| formula | symmetry | case | functional | iridium heat of solution [eV] | dissolution energy of iridium at saturation [eV] | change in crystal volume on incorporating a single iridium impurity [Å³] |
|---|---|---|---|---|---|---|
| α-Nb2C | Pnma | dilute Ir impurity | DFT-r2SCAN | 0.76 | 1.83 | -4.9 |
| Ta5Si3N | P63/mcm | dilute Ir solute | DFT-r2SCAN | -0.20 | 1.19 | 3.8 |